Simulation summary

Within HSE06-D3(BJ)//r2SCAN+rVV10, the reaction Sn* + iPrOH(g) → Sn(OiPr)* + H* (on O) at a top Sn atom (originally bonded to 5 O) on clean rutile SnO2(110) surface (surface unit cell of 1.29 nm²) (remark: not checked against measurements; a state may be metastable; sensitive to the slab's thickness) is found to have a reaction energy of the ligand's uptake of -2.18 eV.
An O atom (bonded to 3 In and 1 Zn; 3.19 Å from the defect) at an O vacancy with one H 2.5 Å away (charge -1; as H on metal; the missing O was bonded to 3 In and 1 Zn; the metals nearest to the vacant site are In at 1.6 Å, In at 1.8 Å, Zn at 2.7 Å, In at 2.7 Å and In at 3.3 Å) in amorphous multicomponent oxide with In, Ga and Zn cations in a mole ratio of 5:1:3 was studied in HSE06 on r2SCAN geometries (remark: such values missed their lab check; a learned potential made the glass; metals trap two of the electrons, and in HSE06 such forms are almost never as stable as charge +1), where its quadrupole coupling C_Q of ¹⁷O equals 3.55 MHz.
Within LAK ΔSCF on r2SCAN geometries, an Al atom (bonded to 3 O at 1.72 to 1.77 Å and 1 C at 1.89 Å; bonded to the added C; 2.8 Å into the amorphous Al2O3 from the electrode's outer plane) at C on O's site (0.9 Å outside the electrode's outer plane) in a stack of Mo(110)/a-Al2O3/Mo(110) stack with 6.2 extra O atoms per nm² (remark: atoms' shifts narrowly missed their lab check; one small model of the interface; the stack has a lower, rebuilt form; includes a wider rearrangement of the stack; atoms move off their sites; the oxide's binding energies are probably too high) is found to have a core-level Al 2p binding energy (from the Fermi level, calibrated to one measured line) of 73.57 eV.
The band of the Si-O stretch of OH bonded to Si (mixed with the bend of OH bonded to Si; motion of the slab's own bonds; the lower in wavenumber of 2 such; one mode per cell) at the reacting site after the step O-H* + HfCl4 → O-HfCl3* + HCl on α-quartz SiO2(0001) with 9.7 geminal silanols per nm² (1.4 nm² supercell) was studied in PBEsol (remark: the product may have lower forms), where its mean length of the stretching bonds equals 1.650 Å.